Relaxed structures from a DFT study of P on In's site next to Se on P's site in InP (F-43m)

They can include metastable forms, forms that only their symmetry keeps from distorting, and reference structures, such as a clean host or a free molecule. Many lattices were held, and may come from another functional. Learned potentials proposed many of the starting structures, and made any amorphous part.

A supercell with the defect (31 In, 32 P and 1 Se atoms, charge +1), relaxed in r2SCAN:
64
Lattice="0 0 11.8134 0 11.8135 0 -11.8135 0 0" pbc="T T T"
In -0.041 0.006 0.049
In -8.84 2.943 0.003
In -5.89 5.859 0.047
In -8.878 8.837 0.035
P -4.405 1.503 1.42
P -10.273 1.448 1.512
P -7.374 4.39 1.517
P -1.47 4.433 1.473
P -10.348 7.365 1.512
P -4.454 7.438 1.512
P -1.51 10.333 1.497
P -7.371 10.351 1.453
In -2.915 0.092 2.914
In -11.751 2.981 2.925
In -5.822 2.964 2.943
In -2.932 5.958 2.927
In -8.84 5.904 2.964
In -0.008 8.876 2.957
In -5.931 8.955 3.003
In -8.768 11.787 3.014
P -1.413 1.511 4.396
P -4.405 4.487 4.403
P -7.38 7.415 4.444
P -10.322 10.34 4.439
P -7.099 1.38 4.527
P -10.273 4.394 4.458
P -1.502 7.429 4.453
P -4.474 10.608 4.476
P -5.758 0.079 5.828
In -2.914 2.994 5.814
In -11.805 0.015 5.892
In -8.768 2.893 5.934
In -5.897 5.93 5.893
In -0.04 5.858 5.9
In -9.024 8.713 5.894
In -3.002 8.948 5.914
P -4.473 1.432 7.112
P -10.322 1.468 7.38
P -1.51 4.41 7.388
P -7.371 4.454 7.369
P -10.422 7.296 7.431
P -4.448 7.418 7.376
P -1.458 10.35 7.371
Se -7.631 10.145 7.575
In -5.931 2.903 8.765
In -0.009 2.95 8.845
In -2.977 5.915 8.844
In -3.001 11.806 8.773
In -8.878 5.872 8.883
In -0.045 8.844 8.876
In -9.024 0.013 9.007
In -5.919 8.739 8.982
P -7.38 1.463 10.306
P -1.502 1.454 10.292
P -4.454 4.394 10.281
P -4.447 10.344 10.303
P -10.348 4.395 10.355
P -7.414 7.299 10.421
P -1.512 7.369 10.352
P -10.422 10.289 10.425
In -5.897 0.014 11.79
In -2.932 2.98 11.762
In -0.002 5.908 11.812
In -2.977 8.876 11.806

A supercell with the defect (31 In, 32 P and 1 Se atoms, charge +1), relaxed in HSE06:
64
Lattice="0 0 11.8134 0 11.8135 0 -11.8135 0 0" pbc="T T T"
In -0.04 0.008 0.047
In -8.839 2.941 0.005
In -5.89 5.861 0.046
In -0.001 5.907 0
In -8.879 8.836 0.037
P -4.405 1.504 1.419
P -10.274 1.449 1.512
P -7.374 4.392 1.515
P -1.47 4.433 1.474
P -10.349 7.365 1.513
P -4.454 7.439 1.512
P -1.51 10.335 1.497
P -7.371 10.35 1.454
In -2.915 0.094 2.914
In -11.752 2.981 2.926
In -5.821 2.966 2.941
In -2.932 5.959 2.927
In -8.839 5.902 2.966
In -0.009 8.876 2.958
In -5.931 8.954 3.004
In -8.769 11.785 3.013
P -1.413 1.51 4.396
P -4.405 4.487 4.403
P -7.38 7.414 4.445
P -10.322 10.339 4.44
P -7.099 1.386 4.521
P -10.274 4.395 4.459
P -1.505 7.431 4.453
P -4.474 10.612 4.478
P -5.759 0.088 5.819
In -2.914 2.993 5.813
In -11.803 0.015 5.892
In -8.769 2.894 5.935
In -5.896 5.929 5.894
In -0.041 5.86 5.899
In -9.02 8.716 5.897
In -3.002 8.948 5.919
P -4.474 1.429 7.108
P -10.322 1.467 7.381
P -1.51 4.41 7.386
P -7.371 4.453 7.37
P -10.421 7.296 7.43
P -4.449 7.417 7.378
P -1.457 10.349 7.371
Se -7.628 10.142 7.577
In -5.93 2.902 8.766
In -0.009 2.949 8.844
In -2.977 5.914 8.845
In -3.002 11.801 8.773
In -8.878 5.87 8.884
In -0.042 8.842 8.878
In -9.019 0.009 9.004
In -5.922 8.739 8.982
P -7.38 1.461 10.307
P -1.504 1.454 10.289
P -4.454 4.395 10.282
P -4.449 10.343 10.303
P -10.349 4.394 10.355
P -7.415 7.299 10.421
P -1.511 7.369 10.352
P -10.421 10.29 10.424
In -5.897 0.013 11.791
In -2.932 2.98 11.762
In -2.977 8.876 11.806

A supercell with the defect (31 In, 32 P and 1 Se atoms, charge +1), relaxed in PBEsol:
64
Lattice="0 0 11.8134 0 11.8135 0 -11.8135 0 0" pbc="T T T"
In -0.035 0.004 0.048
In -8.839 2.941 0.006
In -5.888 5.861 0.045
In -0.002 5.907 -0.001
In -8.879 8.835 0.037
P -4.407 1.5 1.422
P -10.271 1.446 1.514
P -7.371 4.389 1.518
P -1.468 4.432 1.475
P -10.349 7.363 1.513
P -4.453 7.435 1.512
P -1.51 10.333 1.491
P -7.372 10.35 1.452
In -2.912 0.09 2.912
In -11.749 2.98 2.926
In -5.823 2.958 2.949
In -2.933 5.954 2.928
In -8.838 5.901 2.965
In -0.013 8.873 2.955
In -5.929 8.953 3
In -8.767 11.783 3.018
P -1.414 1.511 4.396
P -4.407 4.485 4.407
P -7.381 7.414 4.444
P -10.329 10.338 4.437
P -7.101 1.371 4.537
P -10.271 4.393 4.46
P -1.502 7.424 4.453
P -4.469 10.599 4.466
P -5.755 0.06 5.847
In -2.911 2.995 5.817
In -11.806 0.015 5.892
In -8.767 2.891 5.937
In -5.898 5.932 5.893
In -0.034 5.859 5.902
In -9.026 8.715 5.895
In -3.001 8.945 5.911
P -4.468 1.441 7.122
P -10.328 1.47 7.382
P -1.51 4.416 7.388
P -7.372 4.456 7.37
P -10.42 7.3 7.435
P -4.45 7.42 7.377
P -1.461 10.351 7.37
Se -7.606 10.196 7.524
In -5.929 2.906 8.767
In -0.012 2.952 8.847
In -2.981 5.916 8.846
In -3.001 11.809 8.776
In -8.879 5.87 8.885
In -0.052 8.844 8.876
In -9.026 0.012 9.005
In -5.932 8.751 8.97
P -7.381 1.463 10.305
P -1.501 1.454 10.296
P -4.453 4.394 10.285
P -4.45 10.344 10.301
P -10.348 4.394 10.357
P -7.415 7.303 10.417
P -1.513 7.367 10.353
P -10.42 10.285 10.42
In -5.898 0.013 11.788
In -2.932 2.979 11.767
In -2.981 8.874 11.804

A supercell with the defect (31 In, 32 P and 1 Se atoms, charge +1), relaxed in RPBE:
64
Lattice="0 0 11.8134 0 11.8135 0 -11.8135 0 0" pbc="T T T"
In -8.837 2.937 0.005
In -5.886 5.858 0.049
In -0.002 5.908 -0.001
In -8.88 8.834 0.04
In -0.038 0.01 0.052
P -4.406 1.504 1.417
P -10.265 1.441 1.517
P -7.373 4.386 1.521
P -1.47 4.432 1.475
P -10.35 7.361 1.517
P -4.459 7.442 1.513
P -1.513 10.331 1.493
P -7.371 10.352 1.451
In -2.911 0.095 2.911
In -11.745 2.984 2.92
In -5.822 2.957 2.95
In -2.932 5.963 2.923
In -8.837 5.901 2.969
In -0.01 8.877 2.956
In -5.928 8.961 3.007
In -8.759 11.786 3.026
P -1.409 1.513 4.394
P -4.406 4.49 4.402
P -7.38 7.418 4.444
P -10.325 10.34 4.438
P -7.09 1.363 4.544
P -10.266 4.388 4.464
P -1.501 7.428 4.455
P -4.471 10.608 4.473
In -2.911 2.997 5.811
In -11.805 0.016 5.893
P -5.755 0.056 5.851
In -8.759 2.882 5.934
In -5.898 5.933 5.891
In -0.038 5.854 5.895
In -9.03 8.709 5.896
In -3.003 8.95 5.908
P -4.469 1.435 7.112
P -10.324 1.469 7.382
P -1.512 4.414 7.389
P -7.371 4.456 7.368
P -10.426 7.293 7.438
P -4.451 7.424 7.373
P -1.459 10.351 7.37
Se -7.609 10.192 7.529
In -3.003 -0.001 8.771
In -5.927 2.9 8.759
In -0.01 2.951 8.844
In -2.986 5.918 8.842
In -8.881 5.867 8.886
In -0.055 8.842 8.878
In -9.03 0.01 9.012
In -5.933 8.748 8.972
P -7.379 1.463 10.302
P -1.501 1.452 10.293
P -4.458 4.393 10.279
P -4.452 10.347 10.296
P -10.35 4.39 10.36
P -7.417 7.299 10.421
P -1.518 7.365 10.355
P -10.426 10.282 10.427
In -5.897 0.015 11.788
In -2.93 2.984 11.759
In -2.986 8.879 11.802
